Formula; Symmetry; Case; Functional; Remark; Result
Co2In3AgCu4; Amm2; -; r2SCAN; -; atomic volume 15.4 A^3/atom
Zr₂Nb₂Pd; I4/mmm; -; BEEF-vdW; doubtful: it includes the strain energy of another functional's geometry; formation enthalpy -0.29 eV per atom
Fr₂Ni₃S₄; Fmmm; Frᵢ× center, 36-atom supercell; r2SCAN; -; largest displacement magnitude among host-lattice atoms 0.351 angstrom
Sn₃SiGe₄; Cm; V_Sn× center (site 1 of 6), 48-atom supercell; r2SCAN; doubtful: a label or description may not fit the structure that was computed; DOS near EF (about ±0.4 eV) 0.136 states/eV per atom
ZrICl; C2/m; sheet, 1 layer thick; HSE06+D3; -; energy of cleavage 0.21 J/m2
SrAuBi; F-43m; (110) surface, 12.5 Å film; r2SCAN; -; surface energy γ 0.56 J/m2
MgV₂Ir₃; P4/mmm; (101)-oriented surface, 8.2 Å slab; BLYP; -; DOS near EF (about ±0.2 eV) 0.861 states/eV per atom
Cs₂CaCl₂I₂; I4/mmm; Te_Cl center, 1/10 substitution; DD-r2SCANH; -; "computed energy gap between occupied and unoccupied states 3.200 eV; net spin magnetic moment per cell 1 Bohr magnetons; highest spin magnetic moment among all atomic sites 0.582 Bohr magnetons"
MnPd₄Cu₄; I4/mmm; (100)-oriented surface, 7.9 Å slab; PBEsol; -; surface energy γ 2.05 J/m2
RhCo₂Ni₂Al₅; P4/mmm; (110)-oriented surface, 4.0 Å slab; HSE06; -; computed bandgap 0.00 eV
Hf₂Ni₄ZnAl; P3̄m1; (101̄0)-oriented surface, 10.5 Å slab; PBEsol; -; surface energy γ 2.64 J/m2
Ba2TiO4; P21/c; Hf substituting for Ti, 1 in 4; r2SCAN+rVV10; doubtful: it includes the strain energy of another functional's geometry; substitution energy 0.36 eV
YZr₂Pd₉; P4/mmm; Zr_Pd× center (site 1 of 4), 24-atom host supercell, chemical potentials taken from the elemental phases; r2SCAN+rVV10+SOC; -; energy of formation 3.41 eV
Hf₃Cu; P4/mmm; (110)-oriented surface, 6.6 Å slab; r2SCAN; -; DOS near EF (about ±0.2 eV) 1.347 states/eV per atom
MgIrP; P31m; -; MVS; -; DOS near EF (about ±0.4 eV) 0.182 states/eV per atom
Y₂Zr₂O₇; C2/m; (010)-oriented surface, 14.1 Å slab; HSE12; -; E_vac − E_VBM 7.01 eV
orthorhombic NiGe; Pnma; (010) surface, 6.9 Å film; vdW-DF-cx; -; DOS near EF (about ±0.4 eV) 0.524 states/eV per atom
Ca₂AuCu; P4/mmm; Ag_Cu center, 1/8 substitution; PBEsol; -; DOS near EF (about ±0.4 eV) 0.629 states/eV per atom
KNaTeBr₆; P312; Kᵢ× center, 27-atom supercell; DD-RSH-CAM; -; "computed largest energy gap near the Fermi level 2.014 eV; net spin magnetic moment per cell 1 Bohr magnetons; highest spin magnetic moment among all atomic sites 0.183 Bohr magnetons"
IrCoNi2Al4; I4mm; neutral Al-on-Ir antisite, 32-atom cell, from the pure elements; HSE06; doubtful: it includes the strain energy of another functional's geometry; energy of formation 2.66 eV
CrMnRh₆; P6̄m2; Cr_Rh× center (site 2 of 2), 24-atom host supercell, chemical potentials taken from the elemental phases; MACE-MPA-0 (machine-learned potential); -; energy of formation 0.07 eV
RhNi; I4₁/amd; V_Rh× center, supercell of 36 atoms, under rhodium-rich conditions; r2SCAN; -; energy of formation 1.86 eV
Au₂Ag₇PdSn₂; Cm; -; r2SCAN; doubtful: it includes the strain energy of another functional's geometry; excess enthalpy over a mechanical mixture of Amm2 AuAg₄Sn and Amm2 AuPd₄Sn -19.48 meV/atom
CdHg₂Te₃; Pmm2; Se_Te center (site 2 of 4), 1/12 substitution; r2SCAN; -; substitution energy -0.05 eV